## amorphous InGaZnO4 of low density (4.75 g/cm³), O atom (neighbours Zn at 1.90 Å (which has 4 O), In at 2.07 Å (5 O), In at 2.08 Å (4 O); 2.48 Å from the defect) at an O vacancy holding two H (charge +1; as two H on metals; the missing O was bonded to 2 In and 1 Ga; nearest metals Ga at 1.7 Å, In at 2.0 Å, In at 2.4 Å, Ga at 3.3 Å and Zn at 3.9 Å)
HSE06 on r²SCAN geometries results
remark: a learned potential made the glass; the structure isn't a minimum in HSE06; this form is never the stable one in HSE06
Ns↑ − Ns↓ in the atom's PAW sphere: 0.004 electrons
atomic p spin population (PAW sphere): 0.040 electrons

## amorphous phase of In-Ga-Zn-O with 1:4:1 cation stoichiometry, Ga atom (neighbours O at 1.86, 1.92, 1.95, 1.99 and 2.02 Å; nearest metal Ga at 2.83 Å; 2.03 Å from the defect) at an O vacancy (charge +1; the missing O was bonded to 3 Ga; nearest metals Ga at 1.7 Å, Ga at 2.0 Å, Ga at 2.1 Å, Ga at 2.8 Å and Ga at 3.4 Å)
LAK on r²SCAN geometries results
remark: a learned potential made the glass; this form is never the stable one in HSE06
Ns↑ − Ns↓ in the atom's PAW sphere: 0.003 electrons
atomic p spin population (PAW sphere): 0.005 electrons
d component of the site-projected spin magnetisation (PAW sphere): 0.007 electrons

## amorphous phase of In-Ga-Zn-O with 5:1:6 cation stoichiometry, In atom (neighbours O at 2.13, 2.14, 2.14, 2.15 and 2.38 Å; nearest metal In at 3.06 Å; 2.05 Å from the defect) at an O vacancy (charge +1; the missing O was bonded to 2 In and 2 Zn; nearest metals In at 1.7 Å, In at 2.1 Å, Zn at 2.4 Å, Zn at 2.7 Å and Zn at 2.9 Å)
HSE06 on r²SCAN geometries results
remark: a learned potential made the glass; it may ionize in a larger cell; this form is never the stable one in HSE06
Ns↑ − Ns↓ in the atom's PAW sphere: 0.029 electrons
atomic p spin population (PAW sphere): 0.022 electrons
d component of the site-projected spin magnetisation (PAW sphere): 0.011 electrons

## amorphous In-Ga-Zn oxide (In:Ga:Zn = 2:1:3), O atom (neighbours Ga at 1.78 Å (which has 3 O), Zn at 2.08 Å (4 O), In at 2.15 Å (5 O); 3.0 Å from the defect) at an O vacancy (charge +1; the missing O was bonded to 2 In, 1 Ga and 1 Zn; nearest metals In at 2.4 Å, In at 2.4 Å, Zn at 2.5 Å, Ga at 2.7 Å and Ga at 3.2 Å)
HSE06 on r²SCAN geometries results
remark: a learned potential made the glass; it may ionize in a larger cell; this form is never the stable one in HSE06
Ns↑ − Ns↓ in the atom's PAW sphere: 0.005 electrons
atomic p spin population (PAW sphere): 0.058 electrons

## amorphous phase of In-Ga-Zn-O with 1:3:6 cation stoichiometry, Zn atom (neighbours O at 1.89, 1.96 and 1.97 Å; nearest metal Zn at 2.58 Å; 1.96 Å from the defect) at an O vacancy holding one H (charge 0; as H on metal; the missing O was bonded to 4 Zn; nearest metals Zn at 2.0 Å, Zn at 2.0 Å, Zn at 2.0 Å, Zn at 2.2 Å and Zn at 3.2 Å)
LAK on r²SCAN geometries results
remark: a learned potential made the glass; it may ionize in a larger cell; this form is never the stable one in HSE06
Ns↑ − Ns↓ in the atom's PAW sphere: 0.062 electrons
atomic p spin population (PAW sphere): 0.058 electrons
d component of the site-projected spin magnetisation (PAW sphere): 0.008 electrons

## a-Ga-Zn-O (cation ratio Ga:Zn = 1:5), Ga atom (neighbours O at 1.85, 1.85 and 1.89 Å; nearest metal Zn at 2.61 Å; 2.51 Å from the defect) with the most spin in its sphere at an O vacancy holding one H (charge 0; as H on metal; the missing O was bonded to 2 Ga and 1 Zn; nearest metals Ga at 1.9 Å, Ga at 2.0 Å, Ga at 2.5 Å, Zn at 2.5 Å and Zn at 3.1 Å)
HSE06 on r²SCAN geometries results
remark: a learned potential made the glass; this form is never the stable one in HSE06
Ns↑ − Ns↓ in the atom's PAW sphere: 0.098 electrons
atomic p spin population (PAW sphere): 0.114 electrons
d component of the site-projected spin magnetisation (PAW sphere): 0.008 electrons

## amorphous phase of In-Ga-Zn-O with 1:3:2 cation stoichiometry, Zn atom (neighbours O at 1.88, 1.94, 1.95 and 2.36 Å; nearest metal Ga at 2.96 Å; 4.4 Å from the defect) at an O vacancy (charge +1; the missing O was bonded to 3 Ga; nearest metals Ga at 1.9 Å, Ga at 1.9 Å, Ga at 2.1 Å, Ga at 3.5 Å and Ga at 3.6 Å)
HSE06 on r²SCAN geometries results
remark: a learned potential made the glass; this form is never the stable one in HSE06
Ns↑ − Ns↓ in the atom's PAW sphere: 0.004 electrons
atomic p spin population (PAW sphere): 0.002 electrons
d component of the site-projected spin magnetisation (PAW sphere): 0.001 electrons

## a-In-Ga-O (cation ratio In:Ga = 1:2), Ga atom (neighbours O at 1.88, 1.90, 1.94, 1.97 and 2.19 Å; nearest metal In at 3.12 Å; 3.05 Å from the defect) at an O vacancy holding two H (charge +1; as two H on metals; the missing O was bonded to 1 In and 2 Ga; nearest metals Ga at 1.8 Å, In at 2.4 Å, In at 3.1 Å, Ga at 3.3 Å and Ga at 3.4 Å)
r²SCAN results
remark: a learned potential made the glass; this form is never the stable one in HSE06
Ns↑ − Ns↓ in the atom's PAW sphere: -0.001 electrons
atomic p spin population (PAW sphere): -0.001 electrons
d component of the site-projected spin magnetisation (PAW sphere): 0.002 electrons

## amorphous phase of In-Ga-Zn-O with 3:2:1 cation stoichiometry, O atom (neighbours Zn at 1.93 Å (which has 4 O), Zn at 2.00 Å (4 O), In at 2.15 Å (6 O), In at 2.37 Å (6 O); H at 2.27 Å; 2.28 Å from the defect) at interstitial H (charge 0; as H on metal; nearest metals Zn at 1.7 Å, Ga at 2.5 Å, In at 2.8 Å, Ga at 2.9 Å and In at 2.9 Å)
r²SCAN results
remark: a learned potential made the glass; this form is never the stable one in HSE06
Ns↑ − Ns↓ in the atom's PAW sphere: 0.008 electrons
atomic p spin population (PAW sphere): 0.208 electrons

## amorphous phase of In-Ga-Zn-O with 1:2:1 cation stoichiometry, O atom (neighbours Ga at 1.89 Å (which has 4 O), In at 2.20 Å (5 O), In at 2.24 Å (5 O); 2.34 Å from the defect) at an O vacancy (charge +1; the missing O was bonded to 3 In; nearest metals In at 2.0 Å, In at 2.2 Å, In at 2.8 Å, Ga at 3.3 Å and Ga at 3.9 Å)
LAK on r²SCAN geometries results
remark: a learned potential made the glass; this form is never the stable one in HSE06
Ns↑ − Ns↓ in the atom's PAW sphere: 0.008 electrons
atomic p spin population (PAW sphere): 0.057 electrons

## a-In-Ga-O (cation ratio In:Ga = 1:1), O atom (neighbours Ga at 1.94 Å (which has 5 O), In at 2.10 Å (4 O), In at 2.24 Å (6 O), In at 2.27 Å (6 O); 3.38 Å from the defect) at an O vacancy (charge +1; the missing O was bonded to 1 In and 2 Ga; nearest metals Ga at 1.7 Å, In at 1.9 Å, Ga at 2.5 Å, Ga at 3.3 Å and In at 3.4 Å)
r²SCAN results
remark: a learned potential made the glass; this form is never the stable one in HSE06
Ns↑ − Ns↓ in the atom's PAW sphere: 0.003 electrons
atomic p spin population (PAW sphere): 0.047 electrons

## amorphous phase of In-Ga-Zn-O with 1:1:4 cation stoichiometry, O atom (neighbours Ga at 1.85 Å (which has 4 O), Zn at 1.93 Å (4 O), Zn at 1.95 Å (3 O); 3.22 Å from the defect) at an O vacancy (charge +1; the missing O was bonded to 4 Zn; nearest metals Zn at 1.8 Å, Zn at 1.9 Å, Zn at 2.0 Å, Zn at 2.3 Å and Ga at 3.5 Å)
r²SCAN results
remark: a learned potential made the glass; this form is never the stable one in HSE06
Ns↑ − Ns↓ in the atom's PAW sphere: 0.002 electrons
atomic p spin population (PAW sphere): 0.049 electrons

## amorphous Ga-Zn oxide (Ga:Zn = 1:1), Ga atom (neighbours O at 1.82, 1.83, 1.84 and 1.88 Å; nearest metal Zn at 2.99 Å; 4.72 Å from the defect) at an O vacancy (charge +1; the missing O was bonded to 3 Ga; nearest metals Ga at 1.8 Å, Ga at 2.0 Å, Ga at 2.1 Å, Zn at 3.3 Å and Zn at 3.6 Å)
HSE06 on r²SCAN geometries results
remark: a learned potential made the glass; this form is never the stable one in HSE06
Ns↑ − Ns↓ in the atom's PAW sphere: 0.003 electrons
atomic p spin population (PAW sphere): 0.003 electrons
d component of the site-projected spin magnetisation (PAW sphere): 0.001 electrons

## a-In-Zn-O (cation ratio In:Zn = 1:1), In atom (neighbours O at 2.05, 2.06, 2.14, 2.23 and 2.25 Å; nearest metal Zn at 3.09 Å; 4.46 Å from the defect) at an O vacancy holding two H (charge +1; as two H on metals; the missing O was bonded to 2 In and 1 Zn; nearest metals Zn at 1.8 Å, In at 2.1 Å, In at 2.2 Å, In at 3.2 Å and In at 3.4 Å)
LAK on r²SCAN geometries results
remark: a learned potential made the glass; the structure isn't a minimum in HSE06; this form is never the stable one in HSE06
Ns↑ − Ns↓ in the atom's PAW sphere: -0.001 electrons
atomic p spin population (PAW sphere): -0.001 electrons
d component of the site-projected spin magnetisation (PAW sphere): 0.001 electrons

## a-Ga-Zn-O (cation ratio Ga:Zn = 2:1), O atom (neighbours Ga at 1.81 Å (which has 4 O), Ga at 1.87 Å (5 O), Zn at 2.13 Å (4 O); 2.39 Å from the defect) at interstitial H (charge 0; as H on metal; nearest metals Zn at 1.8 Å, Zn at 1.9 Å, Zn at 2.8 Å, Zn at 3.1 Å and Ga at 3.3 Å)
r²SCAN results
remark: a learned potential made the glass; this form is never the stable one in HSE06
Ns↑ − Ns↓ in the atom's PAW sphere: 0.004 electrons
atomic p spin population (PAW sphere): 0.050 electrons

## amorphous phase of In-Ga-Zn-O with 2:1:1 cation stoichiometry, In atom (neighbours O at 2.13, 2.16, 2.17, 2.17 and 2.26 Å; nearest metal Zn at 2.91 Å; 2.03 Å from the defect) at an O vacancy (charge +1; the missing O was bonded to 1 In and 2 Ga; nearest metals Ga at 1.8 Å, In at 2.0 Å, Ga at 2.2 Å, Zn at 3.4 Å and In at 3.6 Å)
HSE06 on r²SCAN geometries results
remark: a learned potential made the glass; this form is never the stable one in HSE06
Ns↑ − Ns↓ in the atom's PAW sphere: 0.031 electrons
atomic p spin population (PAW sphere): 0.028 electrons
d component of the site-projected spin magnetisation (PAW sphere): 0.011 electrons